Simulation summary

When ZrRhSb [F-43m] is calculated with HSE06, the calculated bandgap energy is 1.55 eV. When Ir5Pt4B [R3m] is calculated with r2SCAN, the calculated bandgap energy is 0.00 eV.